Calculated properties

MoB2 (P6_3/mmc, no. 194) by r2SCAN+rVV10 → density of electronic states g(E) within roughly 0.2 eV on either side of the Fermi level 0.182 states/eV per atom
Ga2InN2As (P3m1, no. 156), -3% biaxial strain in the (11-20) plane by DFT (PBEsol) → density of electronic states g(E) within roughly 0.2 eV on either side of the Fermi level 0.107 states/eV per atom, strain energy 19.86 meV/atom, mean in-plane stress σ∥ (positive = tensile) -6.599 GPa
AgCu3Ni2Sn2 (Amm2), at 8 GPa by DFT (PBE) → density of electronic states g(E) within roughly 0.2 eV on either side of the Fermi level 0.425 states/eV per atom
Co3RuGe2Si2 (Cm, no. 8), -3% biaxial strain in the (001) plane by r2SCAN meta-GGA → density of electronic states g(E) within roughly 0.2 eV on either side of the Fermi level 0.527 states/eV per atom, strain energy 23.20 meV/atom, mean in-plane stress σ∥ (positive = tensile) -9.317 GPa
Ni2ZrHfSi4 (Pm, no. 6) by r2SCAN meta-GGA → density of electronic states g(E) within roughly 0.2 eV on either side of the Fermi level 0.254 states/eV per atom
CsCl-type RuSc, +2% biaxial strain in the (111) plane by DFT (PBE) → density of electronic states g(E) within roughly 0.2 eV on either side of the Fermi level 0.959 states/eV per atom, average Fermi velocity 4.950 10⁵ m/s, strain energy 7.918 meV/atom, mean in-plane stress σ∥ (positive = tensile) 3.715 GPa
GaY2P3 (P-6m2, no. 187) by DFT (PBE) (remark: doubtful) → density of electronic states g(E) within roughly 0.2 eV on either side of the Fermi level 0.295 states/eV per atom
AgInTe2 (R3m), -2.4% biaxial strain in the (11-20) plane by AM05 → density of electronic states g(E) within roughly 0.2 eV on either side of the Fermi level 0.435 states/eV per atom, average Fermi velocity 6.257 10⁵ m/s, strain energy 5.165 meV/atom, mean in-plane stress σ∥ (positive = tensile) -1.425 GPa
WHfC2 (R-3m, no. 166), -1.2% biaxial strain in the (11-20) plane by DFT (PBE) → density of electronic states g(E) within roughly 0.2 eV on either side of the Fermi level 0.280 states/eV per atom, average Fermi velocity 6.132 10⁵ m/s, strain energy 6.761 meV/atom, mean in-plane stress σ∥ (positive = tensile) -8.093 GPa
Ru4NbTaTi2 (P4/mmm, no. 123), +2% uniaxial strain along [110] by DFT (PBE) (remark: doubtful) → density of electronic states g(E) within roughly 0.2 eV on either side of the Fermi level 0.868 states/eV per atom
W3Hf2N5 (R-3m, no. 166), on the lattice of Hf2Nb3N5 by DFT (PBE) (remark: doubtful) → density of electronic states g(E) within roughly 0.2 eV on either side of the Fermi level 0.456 states/eV per atom
VPtSe4 (P2/m) by PBE+D3(BJ) → density of electronic states g(E) within roughly 0.2 eV on either side of the Fermi level 0.497 states/eV per atom, electron spin polarization in an energy window around EF 60.64 %, maximum local spin moment 1.241 μB
CuPtTa2 (P4/mmm, no. 123) by DFT (PBE) → density of electronic states g(E) within roughly 0.2 eV on either side of the Fermi level 0.906 states/eV per atom
B2 NiAl, +4.5% biaxial strain in the (111) plane by r2SCAN meta-GGA → density of electronic states g(E) within roughly 0.2 eV on either side of the Fermi level 0.428 states/eV per atom, average Fermi velocity 7.171 10⁵ m/s, strain energy 53.10 meV/atom, mean in-plane stress σ∥ (positive = tensile) 15.09 GPa
Ti3NiSi4 (Pm), +1.5% uniaxial strain along [001] by DFT (PBE) → density of electronic states g(E) within roughly 0.2 eV on either side of the Fermi level 0.608 states/eV per atom, strain energy 0.430 meV/atom, applied uniaxial stress (σ > 0 for tension) 0.491 GPa
Al2PBr (P4/mmm, no. 123) by DFT (PBE) → density of electronic states g(E) within roughly 0.2 eV on either side of the Fermi level 0.359 states/eV per atom, average Fermi velocity 9.133 10⁵ m/s